Calculated properties

Task: estimate the transition-state theory on HSE06-D3(BJ)//r²SCAN+rVV10 result for the reaction Ru(tmm)(CO)3 → Ru(tmm)(CO)2* + CO (Ru(tmm)(CO)3 = tricarbonyl(trimethylenemethane)ruthenium) at a full inhibitor layer of HCOOH (bound by HCOOH + OH* → CHO2* + H2O; 1.4 per nm²), less one molecule per cell, on methyl-functionalized amorphous SiO<sub>2</sub> (model of SiOCH) with 2.8 Si-CH<sub>3</sub>/nm² and 1.4 OH/nm² (1.45 nm² cell, gas at 10 Pa) (remark: not checked against measurements; an unconfirmed saddle; one patch of a glass that a learned potential made; the slab may have a lower form; with estimated vibrations).
Answer: log10 of the net rate per site in s⁻¹, ignoring competing reactions (150 °C) -15.9, log10 of the net rate per site in s⁻¹, ignoring competing reactions (250 °C) -13.0 and log10 of the net rate per site in s⁻¹, ignoring competing reactions (350 °C) -10.9